crystal, space group, system, theory, remark, result
Al5P2Sb3, C2, -, evGW@r2SCAN, -, calculated Eg 1.98 eV
Ba₃Mg₃AsP₂H₃, #146, -, LAK, -, calculated Eg 2.47 eV
TiSiC2, P-4m2, -1.5% uniaxial strain along [110], PBEsol, -, cell volume per atom 11.6 Å³ per atom
BaLuO₆Br, #149, at a pressure of 9 GPa, PBEsol, -, lowest optical phonon frequency at Γ (imaginary shown as negative) -88.87 cm-1
Ba₃La₄O₉, #146, -, MACE-MPA-0 (machine-learned potential), -, cell volume per atom 20.1 Å³ per atom
ordered GaP₀.₂₅As₀.₇₅, #25, -, r²SCAN, without LO-TO splitting, ω_max(Γ) 354 cm-1
Sc₆Ga₂C, #225, -, r²SCAN, -, bulk modulus B 80 GPa
Nb₅Pt₃, #65, -, r2SCAN+SOC, -, heat of formation -0.50 eV atom⁻¹
CaCu₂O₄, #53, -, PBEsol, -, G_VRH 37.47 GPa; isotropic Young's modulus in the Voigt–Reuss–Hill (VRH) scheme 98.05 GPa; Poisson's ratio (Hill) 0.308; polycrystalline longitudinal elastic wave velocity vl 5.458 km s⁻¹; vt (polycrystal) 2.874 km s⁻¹
Pb₂CaAsBr₂Cl, #123, -, r²SCAN, doubtful, lowest optical phonon frequency at Γ (imaginary shown as negative) -71.50 cm-1
NbRu₂Fe, #139, -, r²SCAN, "doubtful: the average over energy may be far from the value at the Fermi level itself, and can even change the other way", mean density of states in a window of roughly ±0.4 eV centred on EF 0.413 states/eV per atom
Al₄BP₅, #119, -, EV93, -, me* 0.43 m0